DFT results

gas-phase reaction GaHCl2 → GaHCl + Cl
functional: ωB97M-V//PBE0-D3(BJ)
remark: not checked against measurements
bond dissociation enthalpy at 298 K: 421.8 kJ/mol
Gibbs energy of reaction at 298 K and 1 bar: 381 kJ/mol
Gibbs energy of reaction at 500 K and 1 bar: 354 kJ/mol
Gibbs energy of reaction at 700 K and 1 bar: 326 kJ/mol

amorphous InGaZnO4 quenched at 270 K/ps, Ga atom (bonded to 5 O; 2.28 Å from the defect) at interstitial H (charge -1; as a hydroxyl; nearest metals Zn at 2.1 Å, Ga at 2.3 Å, Ga at 2.5 Å, In at 2.9 Å and In at 3.2 Å)
functional: r2SCAN
remark: not checked against measurements; a learned potential made the glass; metals trap two of the electrons, and in HSE06 such forms are almost never as stable as charge +1; includes a lasting rearrangement of the glass; without the cell's charged background, about 0.2 eV higher per unit of positive charge; with the core hole its sign may differ
initial-state Ga 1s binding-energy shift (relative to its element's mean in the defect-free film): -0.05 eV
initial-state Ga 1s binding-energy shift (relative to the same atom without the defect): -0.36 eV

clean Ge(001)-(2×1) under −3.0% biaxial strain, reaction PH3(g) → PH2* + H* (dissociative adsorption) at the two atoms of one dimer (bare Ge and bare Ge), 2.41 nm² cell
functional: r²SCAN+rVV10
length of the new P-Ge bond in the product: 2.34 Å
length of the new H-Ge bond in the product: 1.54 Å

an isolated pair of neutral Al and P atoms, lowest electronic state found, classical scattering by the repulsive part of the potential, by centre-of-mass energy
functional: scalar-relativistic MP2
remark: not checked against measurements
momentum-transfer cross section (at 100 eV): 2.72 Å²
momentum-transfer cross section (at 300 eV): 1.45 Å²
momentum-transfer cross section (at 1000 eV): 0.674 Å²
momentum-transfer cross section (at 3000 eV): 0.267 Å²

protonolysis reaction Zn(C2H5)2 + (CH3)2NNH2 → Zn(CH3N(CH3)NH)(C2H5) + C2H6 in the gas phase
functional: ωB97X-D3(BJ)
activation entropy at 298 K and 1 bar (from separated reactants, singlet path): -174.5 J/(mol K)
zero-point contribution to the activation enthalpy (from separated reactants, singlet path): -10.8 kJ/mol

Cl–Ta pair (neutral atoms, isolated), lowest electronic state found, positive if the Ta end is positive
functional: scalar-relativistic r²SCAN
dipole moment (0.7 Å apart): -0.78 D
dipole moment (0.8 Å apart): -1.27 D
dipole moment (0.9 Å apart): 0.08 D
dipole moment (1 Å apart): 0.74 D
dipole moment (1.1 Å apart): -1.17 D
dipole moment (1.2 Å apart): -0.70 D

wurtzite AlN (P63mc), complex of B on the Al site and Mg on the Al site, in its lowest form at each charge
functional: r2SCAN
remark: its two charges lie on unlike sites or axes; not checked against measurements
transition level above valence band (0/-1): 0.87 eV
pressure coefficient of the transition level's height above the valence band (0/-1): -35 meV/GPa
pressure coefficient of the transition level's depth below the conduction band (0/-1): 77 meV/GPa

gas-phase reaction Sn(NH2)2(NMe2)2 → Sn(NH2)2(NMe2) + NMe2
functional: a collision-limit estimate on PBE0-D3(BJ)
remark: not checked against measurements
log10 of an upper bound on the high-pressure rate constant in s⁻¹ (200 °C): -4.0
log10 of an upper bound on the high-pressure rate constant in s⁻¹ (300 °C): 0.2
log10 of an upper bound on the high-pressure rate constant in s⁻¹ (400 °C): 3.2

Si0.75Ge0.25(001)/SiO2 heterostructure with the Si0.75Ge0.25 epitaxially strained to Si, Si atom (bonded to 4 O at 1.60 to 1.63 Å; 3.1 Å from the defect's centre; 1.4 Å into the amorphous SiO2 from the interface) at interstitial H (charge -1; 3.3 Å into the amorphous SiO2 from the interface) in a stack
functional: PBEsol ΔSCF on HSE06 geometries
remark: atoms' shifts narrowly missed their lab check; one small model of the interface; the alloy is an ordered stand-in; a bond of the stack has broken; the frozen core made Si's shifts 12% too large in test molecules; includes this model's interface dipole
core-level Si 2p binding-energy shift (relative to the mean line inside the Si0.75Ge0.25 without the defect): 3.17 eV
initial-state part of the Si 2p shift (relative to the mean line inside the Si0.75Ge0.25 without the defect): 1.28 eV
final-state (screening) part of the Si 2p shift (relative to the mean line inside the Si0.75Ge0.25 without the defect): 1.89 eV

amorphous ternary oxide containing indium and zinc in a mole ratio of 1 to 3, O atom (bonded to 2 In and 2 Zn; 3.91 Å from the defect) at interstitial H (charge +1; as a hydroxyl; nearest metals Zn at 2.4 Å, Zn at 2.5 Å, Zn at 2.6 Å, In at 2.7 Å and Zn at 2.8 Å)
functional: r2SCAN
remark: not checked against measurements; a learned potential made the glass; includes a lasting rearrangement of the glass; without the cell's charged background, about 0.2 eV higher per unit of positive charge; with the core hole its sign may differ
initial-state O 1s binding-energy shift (relative to its element's mean in the defect-free film): 0.45 eV
initial-state O 1s binding-energy shift (relative to the same atom without the defect): 0.06 eV

Ir (Fm-3m), interstitial carbon paired with off-centre substitutional oxygen on the iridium site, 108-site supercell, 2.68 Å apart, sharing no host neighbours, C beside 5 Ir, O beside 3 Ir
functional: PBEsol on rescaled r²SCAN geometries
remark: not checked against measurements; may include binding to the vacancy beside O; the interaction reaches far, so further shells and periodic images may matter
binding energy (positive if they attract): 1.076 eV

adsorbed AlH3F on Al-terminated RuAl(100)
functional: RPBE//rev-vdW-DF2
remark: the same calculation in rev-vdW-DF2 missed its lab check
formation energy (against Al(s), HF(g) and H2(g)): -3.01 eV

an isolated pair of neutral O and Ti atoms, lowest electronic state found, positive if the Ti end is positive
functional: scalar-relativistic r²SCAN
dipole moment (0.125 Å apart): 4.65 D
dipole moment (0.15 Å apart): 4.43 D
dipole moment (0.2 Å apart): 3.92 D
dipole moment (0.25 Å apart): 3.07 D
dipole moment (0.3 Å apart): 1.63 D
dipole moment (0.35 Å apart): -0.05 D

acidic hydrolysis of SiF3-OH at the Si-O bond by H3O⁺ in aqueous solution, 3 further explicit waters, etchant at 1 mol/L, associative path
functional: ωB97M-V/SMD//B3LYP-D4
remark: this method missed its lab check; probably too high, as the hydronium must stay beside the bond
electronic energy of the reactant complex relative to the separated reactants: -28.4 kJ/mol
electronic energy of the first transition state relative to the separated reactants (Si-O forms): -18.4 kJ/mol
electronic energy of the first intermediate relative to the separated reactants (adduct): -36.5 kJ/mol
electronic energy of the second transition state relative to the separated reactants (2 H transfers): -4.3 kJ/mol
electronic energy of the second intermediate relative to the separated reactants (adduct): -36.5 kJ/mol
electronic energy of the third transition state relative to the separated reactants (Si-O breaks): -17.1 kJ/mol

2H-MoTe2 (P63/mmc), Ru on the Mo site
functional: HSE06
remark: a lower state may be missing
lowest stable charge: -1 e

β-Si3N4 (P63/m), interstitial H next to interstitial O, net spin 1 μB at charge 0 and 0 μB at charge -1, in a metastable form at charge 0
functional: HISS
remark: one charge is never the lowest (negative U); such values missed their lab check
relaxation energy (charge 0, from the geometry of charge -1): 1.49 eV
Huang Rhys factor (charge 0, from the geometry of charge -1): 31
effective phonon energy (charge 0, along the 0/-1 configuration coordinate): 44 meV
relaxation energy (charge -1, from the geometry of charge 0): 1.52 eV
Huang Rhys factor (charge -1, from the geometry of charge 0): 31
effective phonon energy (charge -1, along the 0/-1 configuration coordinate): 45 meV

wurtzite GaN alloyed with Y at 16.7% of the cation sites, (0001) film at +3% biaxial strain, one quasi-random Ga40Y8N48 cell, uniform polarization reversal through the layered hexagonal structure
functional: PBEsol
remark: the same calculation in r2SCAN+rVV10 missed its lab check; real films switch at far lower fields
intrinsic coercive field from the path's steepest slope (forward): 25.7 MV/cm
intrinsic coercive field from the path's steepest slope (backward): 25.8 MV/cm

crystalline Si3Ge (P-4m2) with 7.5×10²⁰ cm⁻³ of As impurities at 6.25% Ge-site occupancy, ordered alloy, periodic array of neutral dopants, at the undoped r2SCAN lattice, no spin-orbit coupling
functional: HSE06 on r²SCAN geometries
remark: not checked against measurements
dopant scattering potential for electrons (rms matrix element times cell volume, between states 0.57 Å⁻¹ apart and 0.21 eV from the band edge): 27 eV Å³

wurtzite GaN doped with Ca on 6.25% of cation sites and charge-compensated by vacancies on 2.08% of the N sites, stress-free, one quasi-random Ga45Ca3N47 cell, single domain
functional: LDA
remark: not checked against measurements
piezoelectric constant e33: 1.11 C/m²
piezoelectric constant e31: -0.42 C/m²
piezoelectric constant e15: -0.33 C/m²
piezoelectric constant e31,f of a clamped film: -0.74 C/m²

non-crystalline In–Ga–Zn oxide with [In]:[Ga]:[Zn] = 4:1:1, In atom (bonded to 6 O; 3.64 Å from the defect) at interstitial H (charge -1; as a hydroxyl; nearest metals Ga at 2.3 Å, In at 2.4 Å, In at 2.6 Å, Zn at 2.7 Å and In at 2.7 Å)
functional: r2SCAN
remark: such values missed their lab check, which had only other elements; a learned potential made the glass; metals trap two of the electrons, and in HSE06 such forms are almost never as stable as charge +1
quadrupole coupling C_Q of ¹¹⁵In: 164 MHz
field-gradient asymmetry η: 0.86

Si(111) covered by 1 ML H (one per top Si atom), etch step (*Si)SiH(OH)2 + HF(g) + H2O(g) → *SiH + H2O(g) + SiHF(OH)2(g) (HF breaking the last Si-Si back bond, with H2O as the proton's relay), 1.15 nm² cell
functional: HSE06-D3(BJ)//r²SCAN+rVV10
remark: r2SCAN+rVV10 missed its lab check on barriers; a lower path may exist
activation barrier (from the adsorbed state): 1.88 eV
transition-state energy (relative to the separated reactants): 0.85 eV
reverse barrier (from the adsorbed products): 2.53 eV

Pca2_1 HfO2 (111) slab in vacuum (5 cation layers), polar axis c, with 1 × (O added as a peroxide) on each face per 45 Å² cell
functional: r²SCAN on r²SCAN+rVV10 geometries
remark: not checked against measurements
energy of the crystal that it was cut from relative to the bulk monoclinic (P21/c) phase: 61.7 meV per cation
vacuum level at the polarization's positive face minus that at its negative face: -2.52 eV

amorphous In-Zn oxide (In:Zn = 5:1), O atom (bonded to 3 In and 1 Zn at 1.95 to 2.43 Å), defect-free, quenched sample 1
functional: HSE06 on r²SCAN geometries
remark: such values missed their lab check; a learned potential made the glass
quadrupole coupling C_Q of ¹⁷O: 4.01 MHz

gaseous TaH2F2, name: difluorodihydridotantalum
functional: CCSD(T)//ωB97X-D3(BJ)
remark: not checked against measurements; a ground state's spin is unsure
adiabatic electron affinity: 0.79 eV
anion vertical detachment energy: 1.39 eV

elementary step NH3(ads) + I(ads) → NH2(ads) + HI(ads) on the Al-terminated (110) surface of Al3Ta
functional: harmonic transition-state theory on rev-vdW-DF2
remark: this method missed its lab check on barriers
log10 of the backward rate constant in s⁻¹ (300 °C, per site at unit coverages): 9.9

ordered Hf0.5Zr0.5O2 (Pc), Al on the Zr site, polar orthorhombic phase, Hf and Zr in alternate (001) planes, charge -1, atom: Al with 6 O at 1.90 to 2.11 Å, part of the defect
functional: r2SCAN
Bader charge of Al (ground state): 2.52 e

amorphous ternary oxide containing indium and gallium in a mole ratio of 1 to 1, O atom (bonded to 1 In and 2 Ga; 2.78 Å from the defect) at an O vacancy holding one H (charge +1; as H on metal; the missing O was bonded to 3 In; nearest metals In at 2.0 Å, In at 2.1 Å, In at 2.5 Å, Ga at 3.2 Å and In at 3.5 Å)
functional: HSE06 on r²SCAN geometries
remark: such values missed their lab check; a learned potential made the glass
quadrupole coupling C_Q of ¹⁷O: 6.42 MHz

gas-phase reaction Cu(dmap)2 → Cu(dmap) + dmap, dmap: 1-dimethylamino-2-propoxide
functional: PBE0-D3(BJ)
remark: not checked against measurements
reaction enthalpy at 298 K: 349.0 kJ/mol
reaction entropy at 298 K and 1 bar: 225 J/(mol K)

reaction Ru(C2H5)(Cp)* → Ru(Cp)* + C2H5* on Ru(10-11)
functional: rev-vdW-DF2
remark: this method missed its lab check; the barrier may be far too high, as the path may not begin at the reactant's lowest pose
activation barrier from the adsorbed reactant: 0.76 eV

fluorinated rutile SnO2(110) with 4.7 terminal F/nm² and 4.7 bridging F/nm², plus 6.2 adsorbed HF/nm², 1.29 nm² cell
functional: r²SCAN+rVV10
remark: a rebuilt layer, which a real surface needn't reach; sensitive to the slab's thickness
shift of the vacuum level from the unmodified surface (against the potential deep in the slab): -1.33 eV

an isolated pair of neutral Co and Ir atoms, lowest electronic state found, relative to the separate atoms
functional: scalar-relativistic LDA
remark: not checked against measurements
interaction energy (0.35 Å apart): 7406.9 eV
interaction energy (0.4 Å apart): 5000.9 eV
interaction energy (0.45 Å apart): 3495.2 eV
interaction energy (0.5 Å apart): 2509.4 eV
interaction energy (0.6 Å apart): 1339.9 eV
interaction energy (0.7 Å apart): 723.2 eV

SiH3Cl* → SiH3* + Cl* on the Si-terminated NbSi2(10-12) surface
functional: optB88-vdW//rev-vdW-DF2
remark: the same calculation in rev-vdW-DF2 missed its lab check
activation barrier from the adsorbed reactant: 0.28 eV
energy of the transition state relative to the gas-phase reactant: -0.57 eV